crystal, case, functional, remark, result
bond-breaking step SiI3OCH(CH3)2* → CH3CH(CH3)O* + SiI3* on C54-TiSi2(131) (a < b < c) terminated in Si/Ti, -, rev-vdW-DF2, not checked against measurements; an adsorbate has partly split, reaction energy (each species adsorbed separately) -0.95 eV
reaction Al(CH2CHCH2)* → Al* + CH2CHCH2* on Al-terminated Ni2Al3(10-11), -, RPBE//rev-vdW-DF2, this method puts whole depositions too far uphill, reaction energy (each species adsorbed separately) -0.65 eV
"Si(110), with one H on each top Si atom", "etch step (*Si)Si(OH)3 + H2O(g) → *SiH + Si(OH)4(g) (H2O breaking the last Si-Si back bond; once the site has reacted with 2 H2O), 1.25 nm² cell", HSE06-D3(BJ)//r2SCAN+rVV10 with a CCSD(T) cluster correction, not checked against measurements; may include the relief of strain in an etched pit, "reaction energy (from the separated reactants to the separated products) -2.45 eV; reaction energy (from the separated reactants to the adsorbed products, before desorption) -2.86 eV; desorption energy of the gaseous product 0.40 eV"
reaction IrO(MeCp)* → IrO* + (MeCp)* on Ir(100), -, optB88-vdW//rev-vdW-DF2, "this method puts whole depositions too far uphill; an adsorbate's ring lies on the surface, and has nearly left its metal", reaction energy (each species adsorbed separately) -1.32 eV
reaction SiN(CH3)2* + H* → HN(CH3)2* + Si* on Ni/Si-terminated NiSi(010) (axes b < a < c), -, rev-vdW-DF2, not checked against measurements, reaction energy (each species adsorbed separately) 0.29 eV
reaction Rh(cod)(Cp)* + O* → Rh(cyclo[CH2CH2CHCHCH2CHCHCH])(Cp)* + OH* on Rh(100), "cod: 1,5-cyclooctadiene", RPBE//rev-vdW-DF2, "this method puts whole depositions too far uphill; an adsorbate's ring lies on the surface, and has nearly left its metal", reaction energy (each species adsorbed separately) -0.40 eV
(10-10) surface of AlN with one NH2 bonded to each outermost aluminum atom and one H to each outermost nitrogen atom, "etch step *Al + *NH + HF(g) + NH3(g) → *Al-F + *NH-H + NH3(g) (HF splitting its H-F bond over Al and NH, with NH3 as the proton's relay), 0.93 nm² cell", RPBE//r2SCAN+rVV10, not checked against measurements; other bonds change too, "reaction energy (from the separated reactants to the separated products) -0.13 eV; reaction energy (from the separated reactants to the adsorbed products, before desorption) -0.34 eV; desorption energy of the gaseous product 0.22 eV"
the reaction Al(CH3CH(CH2)CH3)(dmap)* → Al(CH3CH(CH2)CH3)* + dmap* on Al/Cu-terminated η2-CuAl(001) (axes b < c < a), dmap: 1-dimethylamino-2-propoxide, r2SCAN+rVV10//rev-vdW-DF2, this method puts whole depositions too far uphill, reaction energy (each species adsorbed separately) 0.67 eV
the reaction NH3* → NH2* + H* on Mo(110) precovered with 1.8 CH2CHCHCH2 per nm², 1.12 nm² cell, r2SCAN+rVV10//rev-vdW-DF2, not checked against measurements; the layer has a lower arrangement that the search missed, reaction energy (each species adsorbed separately) -1.28 eV
otherwise Cl-covered Ge(001)-2×1, "reaction Br* + H* → HBr(g) (recombinative desorption) at the two atoms of one dimer (Ge-Br and Ge-H), 2.56 nm² cell", RPBE//r2SCAN+rVV10, not checked against measurements, "reaction energy (to the separated products) 1.32 eV; reaction energy (to the adsorbed products, before desorption) 1.20 eV; desorption energy of the gaseous product 0.12 eV"
CHCHC* → CHC* + CH* step on Al-terminated D0₂₃ ZrAl3(110), -, rev-vdW-DF2, not checked against measurements, reaction energy (each species adsorbed separately) 0.54 eV
"SiO2(101) (α-cristobalite, 4.9 single silanols/nm²)", "reaction O-Si(OEt)3* + OH → O-Si(OEt)2(OCHMe)* + H2O (hydrogen abstraction by a radical; following O-H* + Si(OEt)4 → O-Si(OEt)3* + EtOH; the grafted Si is bonded to one O of the surface), 1.63 nm² cell", HSE06-D3(BJ)//r2SCAN+rVV10 with a ωB97M-V cluster correction, not checked against measurements, "reaction energy (from the separated reactants to the separated products) -0.85 eV; reaction energy (from the separated reactants to the adsorbed products, before desorption) -1.49 eV; desorption energy of the gaseous product 0.64 eV"
chlorine-passivated Si0.5Ge0.5(100)-2×1 surface with a single Cl bonded to every dimer atom, "etch step (*Si)GeCl3 → *SiCl + GeCl2(g) (GeCl2 leaving; once the site has reacted with 2 HCl), at the Ge that starts bonded to Cl at 2.15, Cl at 2.15, Cl at 2.15 and Si at 2.43 Å, whose 2.15 Å bond breaks, whose 2.43 Å bond breaks, 1.22 nm² cell", HSE06-D3(BJ)//r2SCAN+rVV10 with a ωB97M-V cluster correction, not checked against measurements; includes the strain of a crowded layer; may include the relief of strain in an etched pit; one random arrangement of the alloy, "reaction energy (to the adsorbed products, before desorption) -0.32 eV"
"transfer of one hydrogen atom from HCHO* to the surface, leaving HCO*, on Ru(0001) initially covered with 1.9 EtCp groups/nm²", 1.59 nm² cell, optB88-vdW//rev-vdW-DF2, not checked against measurements; an adsorbed state may be short-lived, reaction energy (each species adsorbed separately) -0.30 eV
bare GaSb(110), "etch step (*Sb)2(*SbH)GaBr → the surface without it + GaBr(g) (GaBr leaving; once the site has reacted with 1 HBr), 1.58 nm² cell", r2SCAN+rVV10, not checked against measurements, reaction energy (to the separated products) 2.22 eV; desorption energy of the gaseous product 1.14 eV
amorphous As2Se3, "reaction Se-Se + H2 → Se-H + H-Se of one molecule with one Se-Se bond, at one 2.37 Å bond picked as typical, with the attacked Se bonded to 1 Se and 1 As, and the leaving Se to 1 Se and 1 As at an angle of 101° to the bond", rev-vdW-DF2 on r2SCAN+rVV10 geometries, the same calculation in r2SCAN+rVV10 missed its lab check on reaction energies; a learned potential made the glass, "reaction energy (from the free gas and the empty glass, negative if favourable) 0.20 eV"
decomposition of Si3H8* to SiH3SiHSiH3* + H* over silicon-terminated Mo3Si(110) with preadsorbed iodine (5.9 atoms/nm²), 1.35 nm² cell, rev-vdW-DF2, not checked against measurements; it may split as it lands; an adsorbate has partly split, reaction energy (each species adsorbed separately) 0.64 eV
Al(CH3)(a) → Al(a) + CH3(a) on the (110) face of RuAl exposing both Al and Ru, -, optB88-vdW//rev-vdW-DF2, this method puts whole depositions too far uphill, reaction energy (each species adsorbed separately) 0.43 eV
slab of GaN(0001) passivated with OH on ¾ of its uppermost Ga atoms and H2O on the remaining ¼, "etch step *Ga + *OH + HBr(g) → *Ga-Br + H2O(g) (HBr turning OH into H2O), 1.05 nm² cell", rev-vdW-DF2//r2SCAN+rVV10, "not checked against measurements; the polar slab has an unscreened field; the surface is metastable, as it has a lower form", "reaction energy (from the separated reactants to the separated products, at the best site found) -0.63 eV"
amorphous HfSiO4, "reaction Hf-O + H2S → Hf-SH + H-O of one molecule with one Hf-O bond, at one 2.02 Å bond picked as typical, with the attacked Hf bonded to 6 O, and the leaving O to 3 Hf at angles of 113° and 147° to the bond", rev-vdW-DF2 on r2SCAN+rVV10 geometries, the same calculation in r2SCAN+rVV10 missed its lab check on reaction energies; a learned potential made the glass; other bonds change too; the search is unsure in glasses with a metal; the attacked bond doesn't fully break; includes a lasting rearrangement of the glass, "reaction energy (from the free gas and the empty glass, negative if favourable) 0.82 eV"
decomposition of surface-bound Al(CH3)3 to surface-bound Al(CH3)2 and CH3 on aluminum-terminated NiAl(100), -, rev-vdW-DF2, this method puts whole depositions too far uphill, reaction energy (each species adsorbed separately) -0.74 eV
reaction Hf(MeCp)2(CH3)* → Hf(MeCp)(CH3)* + (MeCp)* on Hf/N-terminated HfN(100), -, rev-vdW-DF2, this method puts whole depositions too far uphill, reaction energy (each species adsorbed separately) -0.60 eV
"W(110) surface reaction step Al(CH3)3(s) + WBr5(s) → Al(CH3)3Br(s) + WBr4(s), with (s) denoting an adsorbed surface species", -, rev-vdW-DF2, this method puts whole depositions too far uphill; a bond is so stretched that an adsorbate may be little more than its pieces, reaction energy (each species adsorbed separately) -1.19 eV
amorphous phase of La2Si2O7, "reaction La-O + HCl → La-Cl + H-O of one molecule with one La-O bond, mean over 3 typical bonds", r2SCAN+rVV10, this method missed its lab check on reaction energies; a learned potential made the glass; the search is unsure in glasses with a metal; at some sites the attacked bond doesn't fully break; at some sites it includes a lasting rearrangement of the glass, "reaction energy (from the free gas and the empty glass, negative if favourable) -0.15 eV"
a-Ta2O5 with 4.7 OH/nm², "reaction O-Zr(NEtMe)3* + H2O → O-Zr(NEtMe)2(OH)* + HNEtMe (co-reactant's ligand exchange; following O-H* + Zr(NEtMe)4 → O-Zr(NEtMe)3* + HNEtMe; the grafted Zr is bonded to one O and one OH of the surface), 1.27 nm² cell", HSE06-D3(BJ)//r2SCAN+rVV10, not checked against measurements; one patch of a glass that a learned potential made; other bonds change too, "reaction energy (from the separated reactants to the separated products) -0.21 eV; reaction energy (from the separated reactants to the adsorbed products, before desorption) -1.19 eV; desorption energy of the gaseous product 0.99 eV"
β-Si3N4(0001) with 6.0 NH2 and 6.0 NH per nm², "reaction N-SiHCl2* + NH2 → N-SiHCl(NH2)* + Cl (ligand's substitution by a radical; following N-H* + SiHCl3 → N-SiHCl2* + HCl; the grafted Si is bonded to one NH of the surface), 1.50 nm² cell", rev-vdW-DF2//r2SCAN+rVV10, not checked against measurements, "reaction energy (from the separated reactants to the separated products) 0.11 eV; reaction energy (from the separated reactants to the adsorbed products, before desorption) -1.32 eV; desorption energy of the gaseous product 1.43 eV"
"SiH2Cl2(ads) → SiH2Cl(ads) + Cl(ads) on Si-terminated PtSi(011), axes b < a < c, at an Si precoverage of 15.8 nm⁻²", 1.58 nm² cell, r2SCAN+rVV10//rev-vdW-DF2, not checked against measurements; the surface itself rearranges; the layer rearranges into a lower form than its reference; the search may have missed a lower arrangement of the layer, reaction energy (each species adsorbed separately) -1.11 eV
scission of surface-bound CHCCHCH2CHC into surface-bound CCHCH2CHC and CH on Pt(111), -, r2SCAN+rVV10//rev-vdW-DF2, not checked against measurements, reaction energy (each species adsorbed separately) -0.99 eV
MgCl2(10-14) surface, "ligand transfer Cl* + Hdmae → dmae* + HCl (dmae = 2-dimethylaminoethoxide), which hands dmae to a top Mg atom (originally bonded to 5 Cl), 1.56 nm² cell", HSE06-D3(BJ)//r2SCAN+rVV10, not checked against measurements; the product has a lower form, reaction energy (from the separated reactants to the separated products) -0.31 eV; desorption energy of the gaseous product 0.34 eV
reaction Al(CH3CH(CH2)CH3)3Cl* + Co(tmeda)Cl* → Co(CH3CH(CH2)CH3)(tmeda)Cl* + Al(CH3CH(CH2)CH3)2Cl* on Al/Co-terminated CoAl(110), tmeda: tetramethylethylenediamine, rev-vdW-DF2, this method puts whole depositions too far uphill; a bond is so stretched that an adsorbate may be little more than its pieces, reaction energy (each species adsorbed separately) -0.41 eV
Cl-terminated (-111) surface of monoclinic HfO2 with 9.2 Cl atoms per nm², "ligand transfer Cl* + H(Me2amd) → Me2amd* + HCl (Me2amd = N,N'-dimethylacetamidinate), which hands Me2amd to a top Hf atom (originally bonded to 4 O and 3 Cl), 1.31 nm² cell", ωB97M-V//r2SCAN+rVV10, not checked against measurements; a far lower form of the product probably exists; a surface atom is also pulled from its site; includes the strain of a crowded layer; the product has a lower form, reaction energy (from the separated reactants to the separated products) 1.55 eV
the reaction Mo(C6H6)2* → Mo(C6H6)* + C6H6* on Si-terminated Mo5Si3(110), -, optB88-vdW//rev-vdW-DF2, this method puts whole depositions too far uphill, reaction energy (each species adsorbed separately) -2.07 eV